Simulation summary

compound, method, remark, static k value
"Ta–Hf–Ba–O glass (19.6 at.% Ta, 8.4 at.% Hf, 3.1 at.% Ba and 68.9 at.% O)", r2SCAN meta-GGA, a learned potential made the glass, 17.757
"Si–B–Li–P–O glass (21.3 at.% Si, 9.7 at.% B, 2.9 at.% Li, 2.2 at.% P and 64 at.% O)", r2SCAN meta-GGA, a learned potential made the glass, 4.199
"Si–B–O–N glass (38 at.% Si, 4.2 at.% B, 8.7 at.% O and 49.1 at.% N)", r2SCAN meta-GGA, a learned potential made the glass, 7.765
"Si–B–Mg–O–N glass (30.6 at.% Si, 6.6 at.% B, 4.1 at.% Mg, 25.8 at.% O and 32.9 at.% N)", r2SCAN meta-GGA, a learned potential made the glass, 6.412
"Ga–Sn–Zn–O glass (15.4 at.% Ga, 13.4 at.% Sn, 10.7 at.% Zn and 60.6 at.% O)", r2SCAN meta-GGA, a learned potential made the glass, 13.654
amorphous Si79B21 oxide, r2SCAN meta-GGA, a learned potential made the glass, 3.696
GaAsSbSe glass (atomic ratio Ga:As:Sb:Se = 14:24:14:48), r2SCAN meta-GGA, a learned potential made the glass, 17.703
SiN0.515 glass (2.391 g/cm3), r2SCAN meta-GGA, a learned potential made the glass, 12.492
SiTeSe glass (atomic ratio Si:Te:Se = 38:21:41), r2SCAN meta-GGA, a learned potential made the glass, 7.077
In20.8Ga15.9Zn4.1O59.2 glass, r2SCAN meta-GGA, a learned potential made the glass, 14.226
"Hf–Ta–Al–O glass (19 at.% Hf, 7.3 at.% Ta, 7 at.% Al and 66.7 at.% O)", r2SCAN meta-GGA, a learned potential made the glass, 17.371
"Hf–La–Y–O–N glass (25.4 at.% Hf, 6.8 at.% La, 5.7 at.% Y, 47.2 at.% O and 14.9 at.% N)", r2SCAN meta-GGA, a learned potential made the glass, 21.636
"Si–Zn–Al–B–O glass (23.7 at.% Si, 6.2 at.% Zn, 3.6 at.% Al, 2.9 at.% B and 63.5 at.% O)", r2SCAN meta-GGA, a learned potential made the glass, 5.289
"Si–Y–O glass (31.1 at.% Si, 2.7 at.% Y and 66.2 at.% O)", r2SCAN meta-GGA, a learned potential made the glass, 4.569
amorphous La56Al44 oxynitride with 30% N, r2SCAN meta-GGA, a learned potential made the glass, 22.926
"Hf–Zr–O–N glass (24.3 at.% Hf, 13.1 at.% Zr, 38.2 at.% O and 24.4 at.% N)", r2SCAN meta-GGA, a learned potential made the glass, 24.948